Task: estimate the r2SCAN+rVV10 result for a shorted MIM capacitor with a wurtzite Al0.67Sc0.33N(0001) dielectric and Al(111) electrodes (8 cation planes thick, ordered alloy with zigzag chains of the rarer cation, fcc Al strained to fit the film, abrupt single-domain model, polarized from bottom to top, with one N vacancy in the layer of cation plane 2 from the bottom, one per 55 Å², neutral cell, planes counted from the interface that the polarization points away from) (remark: not checked against measurements; an electrode reconstructed).
Answer: layer-resolved out-of-plane cation–anion polar shift (cation layer 1) 0.39 Å, layer-resolved out-of-plane cation–anion polar shift (cation layer 2) 0.48 Å, layer-resolved out-of-plane cation–anion polar shift (cation layer 3) 0.53 Å, layer-resolved out-of-plane cation–anion polar shift (cation layer 4) 0.52 Å, layer-resolved out-of-plane cation–anion polar shift (cation layer 5) 0.52 Å and layer-resolved out-of-plane cation–anion polar shift (cation layer 6) 0.51 Å

Q: What does r2SCAN+rVV10 give for a T-phase (P4mm) KNbO3 (001) layer between two grounded Rh (001) contacts (16 cation planes thick, ending in NbO2 below and KO above, fcc Rh strained to fit the film, abrupt single-domain model, polarized toward the top interface, planes counted from the interface that the polarization points away from) (remark: not checked against measurements)?
A: The layer-resolved out-of-plane cation–anion polar shift (cation layer 1) is 0.05 Å, the layer-resolved out-of-plane cation–anion polar shift (cation layer 2) is 0.14 Å, the layer-resolved out-of-plane cation–anion polar shift (cation layer 3) is 0.15 Å, the layer-resolved out-of-plane cation–anion polar shift (cation layer 4) is 0.11 Å, the layer-resolved out-of-plane cation–anion polar shift (cation layer 5) is 0.15 Å and the layer-resolved out-of-plane cation–anion polar shift (cation layer 6) is 0.10 Å.

Task: estimate the r2SCAN+rVV10 result for a T-phase (P4mm) BaTiO3 (001) layer between two grounded Fe (001) contacts (16 cation planes thick, ending in TiO2 below and BaO above, bcc Fe strained to fit the film, abrupt single-domain model, polarized away from the top interface, reached by spontaneous reversal from the opposite polarity, planes counted from the interface that the polarization points away from) (remark: not checked against measurements).
Answer: layer-resolved out-of-plane cation–anion polar shift (cation layer 1) 0.31 Å, layer-resolved out-of-plane cation–anion polar shift (cation layer 2) 0.11 Å, layer-resolved out-of-plane cation–anion polar shift (cation layer 3) 0.15 Å, layer-resolved out-of-plane cation–anion polar shift (cation layer 4) 0.14 Å, layer-resolved out-of-plane cation–anion polar shift (cation layer 5) 0.13 Å and layer-resolved out-of-plane cation–anion polar shift (cation layer 6) 0.14 Å

Task: estimate the r2SCAN+rVV10 result for a shorted capacitor of tetragonal (P4mm) BaTiO3 (001) between Pt(001) electrodes (17 cation planes thick, ending in TiO2, fcc Pt strained to fit the film, abrupt single-domain model, with Sn in place of all the outermost cations at its top interface, polarized toward the top interface, planes counted from the interface that the polarization points away from) (remark: not checked against measurements).
Answer: layer-resolved out-of-plane cation–anion polar shift (cation layer 1) 0.08 Å, layer-resolved out-of-plane cation–anion polar shift (cation layer 2) 0.18 Å, layer-resolved out-of-plane cation–anion polar shift (cation layer 3) 0.18 Å, layer-resolved out-of-plane cation–anion polar shift (cation layer 4) 0.18 Å, layer-resolved out-of-plane cation–anion polar shift (cation layer 5) 0.18 Å and layer-resolved out-of-plane cation–anion polar shift (cation layer 6) 0.18 Å

Q: What does r2SCAN+rVV10 give for FE Hf0.5Zr0.5O2(111) (Pca2_1) between (111)-oriented rhodium plates with no voltage across them (10 cation planes thick, ordered alloy, fcc Rh strained to fit the film, abrupt single-domain model, polarization counted from cubic fluorite, planes counted from the interface that the polarization points away from) (remark: not checked against measurements)?
A: The layer-resolved out-of-plane cation–anion polar shift (cation layer 1) is 0.14 Å, the layer-resolved out-of-plane cation–anion polar shift (cation layer 2) is 0.18 Å, the layer-resolved out-of-plane cation–anion polar shift (cation layer 3) is 0.17 Å, the layer-resolved out-of-plane cation–anion polar shift (cation layer 4) is 0.17 Å, the layer-resolved out-of-plane cation–anion polar shift (cation layer 5) is 0.17 Å and the layer-resolved out-of-plane cation–anion polar shift (cation layer 6) is 0.17 Å.

Task: estimate the r2SCAN+rVV10 result for a shorted MIM capacitor with a wurtzite AlN(0001) dielectric and Al(111) electrodes (12 cation planes thick, fcc Al strained to fit the film, abrupt single-domain model, planes counted from the interface that the polarization points away from) (remark: not checked against measurements; an electrode reconstructed).
Answer: layer-resolved out-of-plane cation–anion polar shift (cation layer 1) 0.58 Å, layer-resolved out-of-plane cation–anion polar shift (cation layer 2) 0.59 Å, layer-resolved out-of-plane cation–anion polar shift (cation layer 3) 0.59 Å, layer-resolved out-of-plane cation–anion polar shift (cation layer 4) 0.59 Å, layer-resolved out-of-plane cation–anion polar shift (cation layer 5) 0.59 Å and layer-resolved out-of-plane cation–anion polar shift (cation layer 6) 0.59 Å

Q: What does r2SCAN+rVV10 give for a shorted thin-film capacitor of wurtzite-structured Al0.67Sc0.33N(0001) with Ti-terminated TiN(111) as top and bottom electrodes (8 cation planes thick, ordered alloy with zigzag chains of the rarer cation, rock-salt TiN strained to fit the film, abrupt single-domain model, with Pt in place of the metal of the electrode's first plane at its top interface, polarized away from the top interface, planes counted from the interface that the polarization points away from) (remark: not checked against measurements; the electrode is strained by up to 5.6%; an electrode reconstructed)?
A: The layer-resolved out-of-plane cation–anion polar shift (cation layer 1) is 0.47 Å, the layer-resolved out-of-plane cation–anion polar shift (cation layer 2) is 0.51 Å, the layer-resolved out-of-plane cation–anion polar shift (cation layer 3) is 0.50 Å, the layer-resolved out-of-plane cation–anion polar shift (cation layer 4) is 0.51 Å, the layer-resolved out-of-plane cation–anion polar shift (cation layer 5) is 0.51 Å and the layer-resolved out-of-plane cation–anion polar shift (cation layer 6) is 0.51 Å.